First-principles data

Al2IrO6 in No. 136 | r²SCAN | elongation of the equilibrium shape: 1.81 | flatness of the equilibrium shape: 1 | mean surface energy of the equilibrium shape: 1.252 J/m² | formation energy of a 5 nm particle: -2.027 eV per atom
CeRuSn in C2/m | r2SCAN+rVV10 | elongation of the equilibrium shape: 1.02 | flatness of the equilibrium shape: 1.309 | share of the equilibrium shape on its main form of face: 30 % | mean surface energy of the equilibrium shape: 1.21 J/m² | formation energy of a 5 nm particle: -0.471 eV per atom | sphericity of the equilibrium shape: 0.92
Nb4GaB in No. 124 | r²SCAN | elongation of the equilibrium shape: 1 | flatness of the equilibrium shape: 1.019 | share of the equilibrium shape on its main form of face: 23 % | mean surface energy of the equilibrium shape: 2.60 J/m² | formation energy of a 5 nm particle: -0.155 eV per atom | sphericity of the equilibrium shape: 0.98
Sc10Sn3Te3 in P-62m | r²SCAN | elongation of the equilibrium shape: 1 | flatness of the equilibrium shape: 1.101 | share of the equilibrium shape on its main form of face: 52 % | mean surface energy of the equilibrium shape: 0.92 J/m² | formation energy of a 5 nm particle: -0.686 eV per atom | sphericity of the equilibrium shape: 0.93
Ta3GeN in No. 63 | r²SCAN | elongation of the equilibrium shape: 1.53 | flatness of the equilibrium shape: 1.04 | share of the equilibrium shape on its main form of face: 67 % | mean surface energy of the equilibrium shape: 1.597 J/m² | formation energy of a 5 nm particle: -0.504 eV per atom | sphericity of the equilibrium shape: 0.86
InSn2As in No. 122 | r2SCAN+rVV10 | elongation of the equilibrium shape: 1 | flatness of the equilibrium shape: 1.03 | mean surface energy of the equilibrium shape: 0.568 J/m² | formation energy of a 5 nm particle: 0.132 eV per atom | sphericity of the equilibrium shape: 0.94
Mn3N4 in No. 62 | r²SCAN | elongation of the equilibrium shape: 1.06 | flatness of the equilibrium shape: 1.06 | share of the equilibrium shape on its main form of face: 29 % | mean surface energy of the equilibrium shape: 1.624 J/m² | formation energy of a 5 nm particle: -0.197 eV per atom | sphericity of the equilibrium shape: 0.94
Hf3Zn3N in Fd-3m | r2SCAN+rVV10 | elongation of the equilibrium shape: 1 | flatness of the equilibrium shape: 1 | mean surface energy of the equilibrium shape: 2.273 J/m² | formation energy of a 5 nm particle: -0.566 eV per atom | sphericity of the equilibrium shape: 0.98
La4As2I3 in No. 164 | r2SCAN+rVV10 | elongation of the equilibrium shape: 1 | flatness of the equilibrium shape: 5.462 | share of the equilibrium shape on its main form of face: 73 % | mean surface energy of the equilibrium shape: 0.25 J/m² | formation energy of a 5 nm particle: -1.624 eV per atom | sphericity of the equilibrium shape: 0.57
rock-salt CaS in Fm-3m | r2SCAN+rVV10 | elongation of the equilibrium shape: 1 | flatness of the equilibrium shape: 1 | share of the equilibrium shape on its main form of face: 100 % | mean surface energy of the equilibrium shape: 0.632 J/m² | formation energy of a 5 nm particle: -2.351 eV per atom | sphericity of the equilibrium shape: 0.81
Ag3Au5 in Cmmm | r2SCAN+rVV10 | elongation of the equilibrium shape: 1 | flatness of the equilibrium shape: 1 | mean surface energy of the equilibrium shape: 1.293 J/m² | formation energy of a 5 nm particle: 0.109 eV per atom | sphericity of the equilibrium shape: 0.95
icosahedral boron arsenide (B6As) | r2SCAN+rVV10 | elongation of the equilibrium shape: 1.078 | flatness of the equilibrium shape: 1 | share of the equilibrium shape on its main form of face: 47 % | mean surface energy of the equilibrium shape: 2.57 J/m² | formation energy of a 5 nm particle: -0.020 eV per atom | sphericity of the equilibrium shape: 0.93